Calculated properties

MFM capacitor at V = 0 (film: Pca21 Hf₀.₅Zr₀.₅O₂ (001), both electrodes: Mo (110)), 8 cation planes thick, ordered alloy, bcc Mo strained to fit the film, abrupt single-domain model, polarization counted from cubic fluorite, with W in place of all the outermost cations and 1 O added for each outermost cation at its top interface, polarized away from the top interface by r2SCAN+rVV10 (remark: the same calculation in HSE06 missed its lab check; the film became distorted at an interface) → electron barrier height for polarization directed away from the interface 2.24 eV, φBn at the interface where P points from the film into the electrode 1.47 eV, φBp at the interface where P points from the electrode into the film 2.39 eV, hole barrier height for polarization directed toward the interface 3.16 eV
bulk CdF2 [Fm-3m], etch reaction CdF2(s) + 2 CH4(g) → Cd(CH3)2(g) + 2 HF(g) by rev-vdW-DF2//r2SCAN+rVV10 (remark: only r2SCAN+rVV10 has a lab check's verdict) → ΔE_overall per atom removed 3.89 eV
SiClCH3 adsorbed on Si-terminated C54-TiSi2(111) by optB88-vdW//rev-vdW-DF2 (remark: the same calculation in rev-vdW-DF2 missed its lab check) → formation energy (gas-phase reference states: CH₄, SiH₄, HCl, H₂) -1.11 eV
amorphous gallium zinc oxide with an atomic Ga:Zn ratio of 1:5, O atom (bonded to 1 Ga and 2 Zn at 1.84 to 1.96 Å), defect-free, quenched sample 1 by HSE06 on r2SCAN geometries (remark: such values missed their lab check; a learned potential made the glass; the sign means little, as η is near 1) → ¹⁷O QCC (C_Q) -4.13 MHz
homogeneous gas-phase silylation step SiH₂Cl₂ + SiH₄ → SiH₃SiH₂Cl + HCl by ωB97X-D3(BJ) → Si-Si distance (new bond in the first product) 2.33 Å, Si-Si Mayer bond order (new bond in the first product) 0.94, Hirshfeld charge of the reaction-site Si atom in the first product 0.25 e, r(H–Cl) for the bond formed in the second product 1.28 Å, Mayer bond index for the H-Cl bond formed in the second product 0.99
amorphous InGaZnO₄ quenched at 3 K/ps, Zn atom (bonded to 4 O at 1.93 to 2.03 Å), defect-free, quenched sample 2 by LAK on r2SCAN geometries (remark: such values missed their lab check; a learned potential made the glass) → ⁶⁷Zn quadrupole coupling constant (C_Q) 14.5 MHz
polar orthorhombic (Pca21) ZrO2 with La on 6.25% of the cation sites and Nb on 6.25% of the cation sites, stress-free, one quasi-random Zr28La2Nb2O64 cell, uniform polarization reversal with oxygen crossing the cation planes, through Pbcm by r2SCAN+rVV10 (remark: this method missed its lab check; real films switch at far lower fields) → homogeneous-switching coercive field from the path's steepest slope, forward 13.1 MV/cm, intrinsic coercive field for backward switching, from the steepest slope of the energy path 12.6 MV/cm
gaseous WF5(SMe), name: pentafluoro(methanethiolato)tungsten by ωB97X-D3(BJ) → zero-point energy 1.413 eV
diamond-cubic Ge [Fd3̄m], chromium on a lattice site, in its lowest form at each charge by r2SCAN → lowest eigenvalue of the elastic dipole tensor in charge state -1, with the Fermi level at the VBM (positive for lattice expansion) -1.7 eV, middle eigenvalue of the elastic dipole tensor, charge state -1, EF at the valence band maximum (positive for lattice expansion) -0.9 eV, highest elastic dipole principal value for the defect with charge -1, Fermi level at the top of the valence band (expansion positive) 6.7 eV
a free-standing (101) film of 3 cation layers cut from polar orthorhombic (Pca21) Hf0.5Zr0.5O2, polar axis c, Hf and Zr in alternate planes, bare, faces named by its polarization as cut by LDA on r2SCAN+rVV10 geometries (remark: not checked against measurements) → polymorph energy of the bulk from which the slab was cut, measured from the monoclinic (P21/c) bulk 43.3 meV per cation
aqueous cleavage of the B-O bond of B(OH)2-OSi(OH)3 (a cluster model of borosilicate glass) by OH⁻ with N(CH3)4⁺, 3 further explicit waters, etchant at 1 mol/L, its parts already together, associative path by ωB97M-V/C-PCM//B3LYP-D4 (remark: this method missed its lab check) → overall free-energy barrier ΔG‡ (25 °C, largest climb from the reactants or any earlier minimum) 45.0 kJ/mol, log10(k_Eyring/s⁻¹) per bond at 25 °C with 1 mol/L pre-associated etchant 4.9
Mo₆CaS₈ [R3̄], r2SCAN structure by r2SCAN + SOC + Boltzmann transport with a constant mean free path (remark: the same calculation in r2SCAN missed its lab check) → ordinary Hall coefficient R0 at 295 K in a weak field parallel to a (negative for electron-like carriers) 7.08 ×10⁻¹⁰ m³/C, ordinary weak-field Hall coefficient at 295 K with the field along the c axis (negative for electron-like carriers) 4.92 ×10⁻¹⁰ m³/C, ordinary Hall effect (OHE) coefficient averaged over orientations at 295 K (weak field, negative for electrons) 6.36 ×10⁻¹⁰ m³/C